(0 1 0) Hg2CdTe3 surface [Imm2], slab thickness = 20.8 Å; r2SCAN meta-GGA; conduction band minimum below the vacuum level: 4.57 eV
Zr3Ge3N8 [R3], Hf_Zr defect, 1 in every 6 substituted; DFT (PBEsol); unit-cell parameter a: 9.406 Å; c-axis lattice parameter: 6.826 Å; average bond length at the dopant site (4 nearest neighbors): 2.096 Å; change in cell volume per atom: -0.297 %